Fm-3m CaS(100) on Pm-3m BaSnO3(100), fit 3 by r2SCAN+rVV10 -> W_sep 0.893 J/m², shortest nearest-neighbour distance across the interface 2.34 Å, interface dipole barrier -0.496 eV